First-principles data

We ran MACE-MPA-0 (machine-learned potential) on Ca2LaO3 in No. 164 and found that its ΔH_f is -3.00 eV per atom.
When K2ScSbTe3S in No. 6 is calculated with DFT-r2SCAN, the ΔH_f is -1.12 eV per atom.
When IrPt2Pd in No. 123 is calculated with PET-OMat-S (machine-learned potential), the ΔH_f is 0.02 eV per atom.
We ran rev-vdW-DF2 on BaCu2SiTe3Se in No. 8 and found that its ΔH_f is -0.52 eV per atom.
We ran DFT-r2SCAN on EuAgTeF in No. 129 and found that its ΔH_f is -2.10 eV per atom.
When MgHgZnS3 in No. 44 is calculated with r²SCAN+D3(BJ)-ATM, the ΔH_f is -0.98 eV per atom.
When BeMg3S2Te2 in R3m is calculated with PET-OMat-S (machine-learned potential), the ΔH_f is -0.98 eV per atom.
When Zr4GeC2P in No. 187 is calculated with PET-OMAD-S (machine-learned potential), the ΔH_f is -1.06 eV per atom.
When Mg2NiAu3 in No. 166 is calculated with DFT-r2SCAN, the ΔH_f is -0.26 eV per atom.
We ran PET-OMat-S+D3(BJ) (machine-learned potential) on ordered Hf0.5Zr0.5SnS4 in No. 8 and found that its ΔH_f is -1.12 eV per atom.
We ran r²SCAN+D4 on Ga2AlN2P in Imm2 and found that its ΔH_f is -0.69 eV per atom.
We ran LAK on tetragonal CsAgCl2 (remark: doubtful: it includes the strain energy of another functional's geometry) and found that its ΔH_f is -1.59 eV per atom.
We ran RPA@r²SCAN on CaZrB4 in No. 191 and found that its ΔH_f is -0.61 eV per atom.
We ran r²SCAN+D3(BJ) on CsNa4CuO2Se in No. 123 and found that its ΔH_f is -1.15 eV per atom.
We ran DFT-HSE06 on ordered BaAgAs0.5P0.5 in No. 187 and found that its ΔH_f is -0.88 eV per atom.
When Zr6ZnP2 in No. 189 is calculated with MS2 (remark: doubtful: it includes the strain energy of another functional's geometry), the ΔH_f is -0.80 eV per atom.
When Cd3Pt4In in No. 139 is calculated with BEEF-vdW, the ΔH_f is -0.35 eV per atom.
We ran DFT (LDA) on wurtzite CdSe in No. 186 and found that its ΔH_f is -0.53 eV per atom. Experiment gives it a formation enthalpy of -136.4 kJ/mol (α, 298.15 K, emf).
When InSn3C3N in No. 6 is calculated with DFT-PBEsol, the ΔH_f is 0.57 eV per atom.
We ran PET-OMat-S (machine-learned potential) on GaAl6Sb3As4 in No. 12 and found that its ΔH_f is -0.06 eV per atom.
When LiIn2BiI6 in No. 146 is calculated with optB86b-vdW (remark: doubtful: it includes the strain energy of another functional's geometry), the ΔH_f is -0.87 eV per atom.
We ran DFT-PBEsol on BaSrCo3O5 in No. 38 and found that its ΔH_f is -1.58 eV per atom.
We ran DFT-r2SCAN on Bi3SbGe2O10 in No. 1 and found that its ΔH_f is -1.52 eV per atom.
When TiVMoCo in No. 216 is calculated with DFT-HSE06 (remark: doubtful: it includes the strain energy of another functional's geometry), the ΔH_f is -0.08 eV per atom.